Compound & Space group & Functional & Remark & Result \\
\hline
In$_2$Al$_4$N$_3$As$_3$ & Cm, No. 8 & MACE-MPA-0 (machine-learned potential) & - & shear modulus (Hill average) 35.41 GPa; Young's modulus (Hill average) 94.40 GPa; Poisson's ratio (Hill average) 0.333; longitudinal speed of sound in a polycrystal 5.486 km/s; transverse speed of sound in a polycrystal 2.745 km/s; elastic Debye temperature 351.1 K \\
VSiC2 & P3m1 & TPSS & - & density of states within about 0.2 eV of the Fermi level 0.225 states/eV per atom \\
Mn$_2$OTe & P-6m2, No. 187 & GGA-PBEsol & - & net moment 0.00 μB/atom \\
Ba2ZrMnO6 & P4/mmm & GGA-PBE & not the ground state & volume 13.6 Å³/atom \\